Calculated properties

We ran Meep, on r2SCAN on TiTa4W4Sn [R3m] and found that its wire grid's extinction ratio at 248 nm is 35.8 dB and its wire grid's transmittance at 248 nm is 48 %.